a-HfO₂ with an OH site density of 6.7 sites/nm², reaction O-H* + HfI4 → O-HfI3* + HI at a full inhibitor layer of ethanol (bound by EtOH + OH* → C2H5O* + H2O; 5.9 per nm²), 1.19 nm² cell / r²SCAN+rVV10 (remark: not checked against measurements; a lower path may exist; an unconfirmed saddle; one patch of a glass that a learned potential made) / transition-state energy referenced to the reactants at infinite separation: 0.09 eV / activation energy from the adsorbed state: 0.79 eV / inhibitor-induced shift in transition-state energy (inhibited minus uninhibited surface, each at its best site): 2.23 eV
amorphous Si₃N₄ surface with 4.3 NH₂ nm⁻² and 4.3 NH nm⁻², reaction [C2H3O2]* + MoO2(acac)2 → acac* + [C2H3O2]MoO2(acac) (MoO2(acac)2 = bis(acetylacetonato)dioxomolybdenum) at a full inhibitor layer of acetic acid (bound by AcOH + NH2* → C2H3O2* + NH3; 4.3 per nm²), 1.16 nm² cell / optB88-vdW//r²SCAN+rVV10 (remark: not checked against measurements; a higher saddle may lie on the way; from a constrained structure, not a true saddle; its edge-sharing tetrahedra may be unusually reactive; one patch of a glass that a learned potential made; the slab has a lower form) / transition-state energy referenced to the reactants at infinite separation: 1.79 eV / activation energy from the adsorbed state: 3.05 eV
amorphous SiO2 with 4.1 OH per nm², reaction [C4H9O3P]H* + MoCl5 → [C4H9O3P]MoCl4* + HCl at a full inhibitor layer of butylphosphonic acid (bound by BuPO3H2 + OH* → PC4H10O3* + H2O; 3.4 per nm²), 1.45 nm² cell / HSE06-D3(BJ)//r²SCAN+rVV10 (remark: not checked against measurements; an unconfirmed saddle; one patch of a glass that a learned potential made; the slab has a lower form) / transition-state energy referenced to the reactants at infinite separation: -0.02 eV / activation energy from the adsorbed state: 0.88 eV
clean Mo(110), reaction MoO2(acac)2 → MoO2(acac)2* (between the inhibitors; MoO2(acac)2 = bis(acetylacetonato)dioxomolybdenum) at a full inhibitor layer of bis(dimethylamino)dimethylsilane (bound by SiMe2(NMe2)2 → SiC6H17N2* + ½ H2; 2.0 per nm²), 1.54 nm² cell / optB88-vdW//r²SCAN+rVV10 (remark: not checked against measurements; the inhibitors move aside, over an unknown barrier; the top may be a constrained point on the way into the layer) / transition-state energy referenced to the reactants at infinite separation: -0.01 eV
Si₄₀O₄₀N₁₈C₁₀H₁₄ model of amorphous SiOCN with 11 at.% hydrogen, reaction Si-C + H2 → Si-H + H-C of one molecule with one Si-C bond, at one 1.99 Å bond picked for a low transition state, with the attacked Si bonded to 2 O, 1 N and 1 C, and the leaving C to 4 Si at angles of 101°, 109° and 119° to the bond / r²SCAN+rVV10 (remark: barely checked against measurements; the glass is a bond-switching model; other bonds change too; probably about 0.2 eV too low, to judge by coupled cluster on molecules) / energy of the transition state with respect to the separated reactants (free molecule and glass): 1.92 eV / activation barrier ΔE‡ referenced to the molecule's most stable precursor state at the bond: 2.06 eV
clean Ru(0001), reaction [C4H9S]* + MoO2Cl2 → Cl* + [C4H9S]MoO2Cl* at a full inhibitor layer of butanethiol (bound by BuSH → C4H9S* + ½ H2; 5.7 per nm²), less one molecule per cell,, 1.57 nm² cell / r²SCAN+rVV10 (remark: not checked against measurements; from a constrained structure, not a true saddle; the top may be a constrained point on the way into the layer) / transition-state energy referenced to the reactants at infinite separation: -0.15 eV
clean Cu(111), reaction [C4H9S]* + HfCpCl3 → Cl* + [C4H9S]Hf(C5H5)Cl2 (HfCpCl3 = trichloro(cyclopentadienyl)hafnium) at a full inhibitor layer of butanethiol (bound by BuSH → C4H9S* + ½ H2; 6.1 per nm²), less one molecule per cell,, 1.48 nm² cell / optB88-vdW//r²SCAN+rVV10 (remark: not checked against measurements; from a constrained structure, not a true saddle; the top may be a constrained point on the way into the layer) / transition-state energy referenced to the reactants at infinite separation: 1.29 eV / activation energy from the adsorbed state: 2.06 eV
hydrogenated amorphous silicon carbonitride (SiCN:H) with 39% H (modelled as Si36N22C28H54), reaction Si-H + H2O → Si-OH + H2 of one molecule with one Si-H bond, at one 1.48 Å bond picked for a low product, with the attacked Si bonded to 2 H, 1 N and 1 C, and the leaving H to 1 Si / PBE0-D3(BJ) on r²SCAN+rVV10 geometries (remark: barely checked against measurements; the glass is a bond-switching model; probably about 0.2 eV too low, to judge by coupled cluster on molecules) / energy of the transition state with respect to the separated reactants (free molecule and glass): 1.36 eV / activation barrier ΔE‡ referenced to the molecule's most stable precursor state at the bond: 1.72 eV
Si₅₂N₅₆H₁₆ supercell representing Si-rich amorphous SiN:H with 13 at% H, reaction Si-N + H2O → Si-OH + H-N of one molecule with one Si-N bond, at one 1.71 Å bond picked as typical, with the attacked Si bonded to 4 N, and the leaving N to 3 Si at angles of 105° and 117° to the bond / rev-vdW-DF2 on r²SCAN+rVV10 geometries (remark: barely checked against measurements; the glass is a bond-switching model; probably about 0.2 eV too low, to judge by coupled cluster on molecules; the attacked bond doesn't fully break) / energy of the transition state with respect to the separated reactants (free molecule and glass): 1.43 eV / activation barrier ΔE‡ referenced to the molecule's most stable precursor state at the bond: 1.87 eV
hydroxylated m-ZrO₂(1̄11) with 4.5 bridging OH/nm², reaction Ru(tmm)(CO)3 → Ru(tmm)(CO)2* + CO (Ru(tmm)(CO)3 = tricarbonyl(trimethylenemethane)ruthenium) at a full inhibitor layer of butanethiol (bound by BuSH + OH* → C4H9S* + H2O; 3.0 per nm²), 1.33 nm² cell / HSE06-D3(BJ)//r²SCAN+rVV10 (remark: not checked against measurements; an unconfirmed saddle) / transition-state energy referenced to the reactants at infinite separation: 1.11 eV / activation energy from the adsorbed state: 2.01 eV / inhibitor-induced shift in transition-state energy (inhibited minus uninhibited surface, each at its best site): 0.40 eV
amorphous AlN, reaction Al-N + H2O → Al-OH + H-N of one molecule with one Al-N bond, at one 2.04 Å bond picked for a low transition state, with the attacked Al bonded to 4 N, and the leaving N to 4 Al at angles of 87°, 114° and 116° to the bond / rev-vdW-DF2 on r²SCAN+rVV10 geometries (remark: barely checked against measurements; a learned potential made the glass; probably about 0.2 eV too low, to judge by coupled cluster on molecules; the search is unsure in glasses with a metal) / energy of the transition state with respect to the separated reactants (free molecule and glass): 0.33 eV / activation barrier ΔE‡ referenced to the molecule's most stable precursor state at the bond: 0.15 eV
amorphous Al2O3 with 7.2 OH per nm², reaction O-H* + SiMe2(nOct)(NMe2) → O-SiMe2(nOct)* + HNMe2 (SiMe2(nOct)(NMe2) = (dimethylamino)dimethyl(octyl)silane), 2.22 nm² cell / ωB97M-V//r²SCAN+rVV10 (remark: r2SCAN+rVV10 missed its lab check on barriers; a lower path may exist; one patch of a glass that a learned potential made; the slab has a lower form) / transition-state energy referenced to the reactants at infinite separation: -0.62 eV
Si₂₇C₁₈O₄₅H₅₄ model of porous organosilicate glass (SiCOH) with two methyls for every three silicon atoms, reaction Si-O + HF → Si-F + H-O of one molecule with one Si-O bond, mean over 3 typical bonds / r²SCAN on r²SCAN+rVV10 geometries (remark: barely checked against measurements; the glass is a bond-switching model; probably about 0.2 eV too low, to judge by coupled cluster on molecules) / energy of the transition state with respect to the separated reactants (free molecule and glass): 1.02 eV / activation barrier ΔE‡ referenced to the molecule's most stable precursor state at the bond: 1.39 eV
amorphous InGaZnO4, reaction Zn-O + H2O → Zn-OH + H-O of one molecule with one Zn-O bond, at one 1.89 Å bond picked as typical, with the attacked Zn bonded to 4 O, and the leaving O to 2 Ga and 1 Zn at angles of 114° and 128° to the bond / r²SCAN on r²SCAN+rVV10 geometries (remark: barely checked against measurements; a learned potential made the glass; other bonds change too; probably about 0.2 eV too low, to judge by coupled cluster on molecules; the search is unsure in glasses with a metal; the attacked bond doesn't fully break) / energy of the transition state with respect to the separated reactants (free molecule and glass): 1.39 eV
clean W(110), reaction SiH2(NEt2)2 → SiH(NEt2)2* + H* (SiH2(NEt2)2 = bis(diethylamino)silane), 1.13 nm² cell / optB88-vdW//r²SCAN+rVV10 (remark: r2SCAN+rVV10 missed its lab check on barriers) / transition-state energy referenced to the reactants at infinite separation: -3.29 eV
glassy As₂Se₃, reaction As-As + H2O → As-OH + H-As of one molecule with one As-As bond, at one 2.55 Å bond picked as typical, with the attacked As bonded to 2 Se and 1 As, and the leaving As to 2 Se and 1 As at angles of 101° and 103° to the bond / PBE0-D3(BJ) on r²SCAN+rVV10 geometries (remark: barely checked against measurements; a learned potential made the glass; probably about 0.2 eV too low, to judge by coupled cluster on molecules; the attacked bond doesn't fully break) / energy of the transition state with respect to the separated reactants (free molecule and glass): 2.09 eV / activation barrier ΔE‡ referenced to the molecule's most stable precursor state at the bond: 2.69 eV
amorphous carbon-doped silicon oxide (SiCOH) with a methyl/Si molar ratio of one third (represented by Si₃₀C₁₀O₅₅H₃₀), reaction Si-O + HF → Si-F + H-O of one molecule with one Si-O bond, at one 1.61 Å bond picked as typical, with the attacked Si bonded to 4 O, and the leaving O to 2 Si at an angle of 132° to the bond / r²SCAN on r²SCAN+rVV10 geometries (remark: barely checked against measurements; the glass is a bond-switching model; probably about 0.2 eV too low, to judge by coupled cluster on molecules; the highest of 2 saddles) / energy of the transition state with respect to the separated reactants (free molecule and glass): 1.07 eV / activation barrier ΔE‡ referenced to the molecule's most stable precursor state at the bond: 1.41 eV
glassy phosphosilicate network of composition Si₃₂P₄O₇₄ with 0.125 P atoms per Si, reaction P-O + H2 → P-H + H-O of one molecule with one P-O bond, at one 1.58 Å bond picked for a low product, with the attacked P bonded to 4 O, and the leaving O to 1 P and 1 Si at an angle of 147° to the bond / PBE0-D3(BJ) on r²SCAN+rVV10 geometries (remark: barely checked against measurements; the glass is a bond-switching model; probably about 0.2 eV too low, to judge by coupled cluster on molecules; the highest of 2 saddles; the H passes by way of another atom; a higher saddle may lie on the way) / energy of the transition state with respect to the separated reactants (free molecule and glass): 2.08 eV / activation barrier ΔE‡ referenced to the molecule's most stable precursor state at the bond: 2.14 eV
native copper oxide modeled as Cu₂O(100) with 5.6 bridging OH nm⁻², reaction [C4H9O3P]H* + MoCl5 → [C4H9O3P]MoCl4* + HCl at a full inhibitor layer of butylphosphonic acid (bound by BuPO3H2 + OH* → PC4H10O3* + H2O; 5.6 per nm²), less one molecule per cell,, 1.43 nm² cell / optB88-vdW//r²SCAN+rVV10 (remark: not checked against measurements; from a constrained structure, not a true saddle; the reference layer relaxed to a lower form; the true top may be higher) / transition-state energy referenced to the reactants at infinite separation: 0.89 eV
glassy GeS₂, reaction Ge-S + HF → Ge-F + H-S of one molecule with one Ge-S bond, at one 2.35 Å bond picked for a low transition state, with the attacked Ge bonded to 2 S, and the leaving S to 2 Ge at an angle of 83° to the bond / r²SCAN+rVV10 (remark: barely checked against measurements; a learned potential made the glass; probably about 0.2 eV too low, to judge by coupled cluster on molecules; the attacked bond doesn't fully break) / energy of the transition state with respect to the separated reactants (free molecule and glass): 0.01 eV / activation barrier ΔE‡ referenced to the molecule's most stable precursor state at the bond: 0.31 eV
a-MoO₃ surface (4.1 OH nm⁻²) representing the native oxide of molybdenum, reaction O-H* + HfCl4 → O-HfCl3* + HCl at a full inhibitor layer of 3-hexyne (bound by hexyne + H* → C6H11*; 2.7 per nm²), 1.46 nm² cell / optB88-vdW//r²SCAN+rVV10 (remark: not checked against measurements; from a constrained structure, not a true saddle; one patch of a glass that a learned potential made; the products lie above the transition state) / transition-state energy referenced to the reactants at infinite separation: -0.25 eV / inhibitor-induced shift in transition-state energy (inhibited minus uninhibited surface, each at its best site): 0.41 eV
OSG (SiCOH) with one methyl group per Si atom (modeled as Si₂₂C₂₂O₃₃H₆₆), reaction Si-CH3 + NH3 → Si-NH2 + CH4 of one molecule with one Si-CH3 bond, at one 1.85 Å bond picked as typical, with the attacked Si bonded to 3 O and 1 C, and the leaving C to 3 H and 1 Si at angles of 110°, 111° and 112° to the bond / rev-vdW-DF2 on r²SCAN+rVV10 geometries (remark: barely checked against measurements; the glass is a bond-switching model; probably about 0.2 eV too low, to judge by coupled cluster on molecules) / energy of the transition state with respect to the separated reactants (free molecule and glass): 2.27 eV / activation barrier ΔE‡ referenced to the molecule's most stable precursor state at the bond: 2.11 eV
hydrogenated amorphous silicon carbide (SiC:H) with 42% H (modelled as Si40C44H60), reaction Si-CH3 + HCl → Si-Cl + CH4 of one molecule with one Si-CH3 bond, at one 1.87 Å bond picked for a low transition state, with the attacked Si bonded to 1 H and 3 C, and the leaving C to 3 H and 1 Si at angles of 107°, 112° and 114° to the bond / PBE0-D3(BJ) on r²SCAN+rVV10 geometries (remark: barely checked against measurements; the glass is a bond-switching model; probably about 0.2 eV too low, to judge by coupled cluster on molecules) / energy of the transition state with respect to the separated reactants (free molecule and glass): 0.98 eV / activation barrier ΔE‡ referenced to the molecule's most stable precursor state at the bond: 1.06 eV
a-Ta₂O₅ with an OH site density of 4.7 sites/nm², reaction Ru(tmm)(CO)3 → Ru(tmm)(CO)2* + CO (Ru(tmm)(CO)3 = tricarbonyl(trimethylenemethane)ruthenium) at a full inhibitor layer of acetic acid (bound by AcOH + OH* → C2H3O2* + H2O; 3.9 per nm²), 1.27 nm² cell / r²SCAN+rVV10 (remark: not checked against measurements; an unconfirmed saddle; one patch of a glass that a learned potential made; the reference layer relaxed to a lower form; the slab has a lower form) / transition-state energy referenced to the reactants at infinite separation: 0.91 eV / activation energy from the adsorbed state: 1.79 eV / inhibitor-induced shift in transition-state energy (inhibited minus uninhibited surface, each at its best site): 0.23 eV
clean Co(0001), reaction [C2H3O2]* + HfCl4 → Cl* + [C2H3O2]HfCl3* at a full inhibitor layer of acetic acid (bound by AcOH → C2H3O2* + ½ H2; 6.8 per nm²), 1.47 nm² cell / optB88-vdW//r²SCAN+rVV10 (remark: not checked against measurements; the top may be a constrained point on the way into the layer) / transition-state energy referenced to the reactants at infinite separation: -0.71 eV